According to r2SCAN, Y_Zr-Hᵢ in HfZrO₄ in Pc, monoclinic (net spin 0 μB at charge 0 and 1 μB at charge -1) (remark: one charge is never the lowest (negative U); one charge would lose its carrier to a band; from an extrapolated curve; such barriers missed their lab check, and real ones can be far lower) has a classical capture barrier from the configuration-coordinate curves (electron capture at charge 0) of 0.31 eV and a Marcus capture barrier (electron capture at charge 0) of 0.33 eV.